Computed values

r2SCAN+rVV10 gives Y3Sb2P in P-3m1 a calculated Eg (with SOC) of 0.00 eV. r2SCAN+rVV10 gives monoclinic Ge3As2P in No. 12 a bulk/shear modulus ratio of 1.33, a longitudinal sound velocity vL of 3.74 km/s, a transverse elastic wave velocity vt of 2.29 km/s, an average sound speed v_avg of 2.53 km/s, a characteristic Debye temperature Θ of 265 K and a glass limit of κ_lat of 0.57 W/m·K. r²SCAN predicts that MoNiAs in Pnma has a magnitude of e²qQ/h at the Ni site of 8.40 MHz, a highest NQR transition frequency for Ni of 4.41 MHz, a Vzz at the As nucleus of -3.36 ×10²¹ V/m², a quadrupole asymmetry parameter for arsenic of 0.85, a magnitude of e²qQ/h at the As site of 25.3 MHz and a highest NQR transition frequency for As of 14.1 MHz. r²SCAN gives CaLa2Sn2 in P4/mbm a La 5d PDOS per atom integrated over occupied states of 2.2, a lanthanum 5d band centre (filled states only, Fermi level at zero) of -1.46 eV, a La 4f PDOS per atom integrated over occupied states of 0.1, a lanthanum 4f band centre (filled states only, Fermi level at zero) of -1.16 eV, a Sn 5s PDOS per atom integrated over occupied states of 1.4 and a tin 5s band centre (filled states only, Fermi level at zero) of -7.17 eV.